HSE predicts that a neutral Y vacancy (site 1 of 2) in Sc4Y3N7 in C2/m (42-atom cell) (remark: doubtful: the moment doesn't fit the electron count, so bands are partly filled on this k-mesh) has a theoretical widest gap near the Fermi level of 1.040 eV, a theoretical gap between filled and empty levels of 0.000 eV, a net spin moment of the cell of 1.5 μB and a largest spin moment on one atom of 0.410 μB.

GGA-PBEsol predicts that a (110) film of Rh (about 13 Å thick, with Ru for the outermost Rh) has a work function of 4.63 eV.

GGA-PBE predicts that the (11-20) surface of PbSiGe2 in P3m1 (8.3 Å film) (remark: doubtful: it includes the strain energy of another functional's geometry) has a surface energy of 0.46 J/m².

EAM (force field) predicts that Al5Ag in #12 has a volume of 16.6 Å³ per atom.